Simulation summary

r2SCAN+SOC gives C24H18N6 in P-1 a spin-orbit-induced spin splitting in the valence band of 0.00 meV, a valence-band spin-splitting coefficient α of 0.00 eV Å, a conduction band spin-splitting energy of 0.00 meV and a conduction-band spin-splitting coefficient α of 0.00 eV Å.